Simulation summary

According to transition-state theory on HSE06-D3(BJ)//r²SCAN+rVV10, tetrakis(dimethylamido)zirconium adsorbed on OH-terminated amorphous SiO₂ (4.1 OH nm⁻²) (1.45 nm² cell) (remark: not checked against measurements; one patch of a glass that a learned potential made; the slab has a lower form) has an E_a(molecular desorption, 250 °C) in the Arrhenius rate law of 1.33 eV, a 150 °C rate constant for desorption as the intact molecule, as log10(k/s⁻¹) of 5.3, a 250 °C rate constant for desorption as the intact molecule, as log10(k/s⁻¹) of 8.3, a 350 °C rate constant for desorption as the intact molecule, as log10(k/s⁻¹) of 10.4 and a 450 °C rate constant for desorption as the intact molecule, as log10(k/s⁻¹) of 11.8.